Computed values

HSE gives Al₃BP₄ (R3m, no. 160) a volume of 18.3 Å³/atom.
HSE predicts that ordered Ga₀.₁₂₅Al₀.₈₇₅As (Pmm2, no. 25) (remark: doubtful) has a mean electron effective mass of 0.32 m_e.
r2SCAN+D3(BJ) gives C₆H₄FNO (P2₁, no. 4) a density of 1.604 g/cm³, a mean distance to the nearest neighbour of 1.167 Å, a lattice constant a of 8.070 Å, a lattice constant b of 3.766 Å, a lattice constant c of 8.555 Å and a β of the conventional cell of 95.07 °.
LDA gives NbNiAs (P-62m) a formation energy of -0.57 eV/atom.